Calculated properties

Silicon-site copper in PtAl4Si (space group P4/mmm) (1-in-4 replacement) was studied in r2SCAN, where its DOS within ~0.4 eV of E_F equals 0.240 states/eV per atom.
Within HSE06+D3(BJ), neutral hydrogen in an interstitial position in ordered PtSSe0.6Te0.4 (space group P3m1) (45-atom supercell) is found to have a DOS within ~0.4 eV of E_F of 0.128 states/eV per atom.
Zr3Pd4 (space group R-3) was studied in r2SCAN+rVV10, where its DOS within ~0.4 eV of E_F equals 0.701 states/eV per atom.
Sr2LaIr6Si6 (space group Fmmm) was studied in BLYP, where its DOS within ~0.4 eV of E_F equals 0.320 states/eV per atom.
ordered Zr0.5Ti1.5Mn (space group P4/mmm) was studied in PBEsol, where its DOS within ~0.4 eV of E_F equals 1.194 states/eV per atom, its Voigt–Reuss–Hill shear modulus equals 41.69 GPa, its Young's modulus (Voigt–Reuss–Hill average) equals 114.1 GPa, its single-crystal elastic constant C11 equals 273.4 GPa, its single-crystal elastic constant C12 equals 98.09 GPa and its single-crystal elastic constant C13 equals 93.38 GPa.
Within r2SCAN, ordered In0.75Al0.25P (space group R-3m) is found to have a DOS within ~0.4 eV of E_F of 0.411 states/eV per atom.
Within v2-sregTM, niobium-site cadmium in Nb3Ir (space group Pm-3n) (1-in-24 replacement) is found to have a DOS within ~0.4 eV of E_F of 0.720 states/eV per atom.
Within HSE06, magnesium-site indium in Mg4YPt2 (space group P42/mnm) (1-in-32 replacement) is found to have a DOS within ~0.4 eV of E_F of 0.422 states/eV per atom.
Within PBEsol, a neutral zinc interstitial in Y2ScZn (space group P4mm) (32-atom supercell) is found to have a DOS within ~0.4 eV of E_F of 1.196 states/eV per atom.
A neutral vacant aluminum site (site 1 of 2) in TaAl2 (space group Pnma) (24-atom supercell) was studied in LDA, where its DOS within ~0.4 eV of E_F equals 0.385 states/eV per atom.
Palladium-site yttrium in PdCoO2 delafossite (1-in-7 replacement) was studied in r2SCAN, where its DOS within ~0.4 eV of E_F equals 0.222 states/eV per atom.
A neutral P vacancy in CaAg4P2 (space group Cmmm) (35-atom cell) was studied in PBEsol, where its DOS within ~0.4 eV of E_F equals 0.246 states/eV per atom.